DFT results

At the revPBE level, monoclinic Ni2Cu3 (C2/m, monoclinic) (remark: doubtful) shows a density of states within about 0.2 eV of the Fermi energy of 0.758 states/eV per atom.